Within HSE06, CaCuLaZn [P3m1, no. 156] (remark: doubtful) is found to have a mean Fermi velocity ⟨v_F⟩ of 2.853 10⁵ m/s.

Within vdW-DF, ordered Ta0.5Nb0.5W [F-43m, no. 216] (with the lattice vectors of TaW2Mo) (remark: doubtful) is found to have a mean Fermi velocity ⟨v_F⟩ of 6.981 10⁵ m/s.

Within LAK, Ag2AuIn [R3m, no. 160] (with the lattice vectors of Ag2ZnIn) (remark: doubtful) is found to have a mean Fermi velocity ⟨v_F⟩ of 10.59 10⁵ m/s.

Within BEEF-vdW, CdSe2Sn [P4/mmm, no. 123] (remark: doubtful) is found to have a mean Fermi velocity ⟨v_F⟩ of 6.805 10⁵ m/s.

Within HSE06, InPt2Zn [Pmmm, no. 47] (remark: doubtful) is found to have a mean Fermi velocity ⟨v_F⟩ of 11.02 10⁵ m/s.

Within LDA+SOC, Nb2V [P-3m1, no. 164] (remark: doubtful) is found to have a mean Fermi velocity ⟨v_F⟩ of 2.901 10⁵ m/s.

L21 AlPd2Zr was studied in HSE06, where its mean Fermi velocity ⟨v_F⟩ equals 4.937 10⁵ m/s.

LaMgSn2 [P4/mmm, no. 123] was studied in LDA (remark: doubtful), where its mean Fermi velocity ⟨v_F⟩ equals 6.027 10⁵ m/s.

AgAlTa2 [I4/mmm, no. 139] was studied in HSE06 (remark: doubtful), where its mean Fermi velocity ⟨v_F⟩ equals 5.698 10⁵ m/s.

CaGaSrZn [F-43m, no. 216] (with the lattice vectors of SrCaMgGa) was studied in HSEsol (remark: doubtful), where its mean Fermi velocity ⟨v_F⟩ equals 7.347 10⁵ m/s.

La2PdRu [P4/mmm, no. 123] was studied in HSE06 (remark: doubtful), where its mean Fermi velocity ⟨v_F⟩ equals 4.847 10⁵ m/s.

BaCa [P-3m1] was studied in r2SCAN-L (remark: doubtful), where its mean Fermi velocity ⟨v_F⟩ equals 2.403 10⁵ m/s.

W2RuAg [Cmmm] was studied in LDA (VWN) (remark: doubtful), where its mean Fermi velocity ⟨v_F⟩ equals 4.546 10⁵ m/s.

Within r2SCAN-L, AgPd [Pmmn, no. 59] (remark: doubtful) is found to have a mean Fermi velocity ⟨v_F⟩ of 3.900 10⁵ m/s.

Ag2CuPd [I4/mmm, no. 139] was studied in r²SCAN (remark: doubtful), where its mean Fermi velocity ⟨v_F⟩ equals 10.47 10⁵ m/s.

SnTi3 [Pm-3m, no. 221] (+1% uniaxial strain parallel to [111]) was studied in HSE06 (remark: doubtful), where its mean Fermi velocity ⟨v_F⟩ equals 2.225 10⁵ m/s.